Simulation summary

tetragonal CuBS₂ (I4̄2d), shells: Cu 3d S 3p; PBE-1/2 on Cu 3d and S 3p; E_g^dir − E_g (PBE-1/2 on Cu 3d and S 3p) 0.02 eV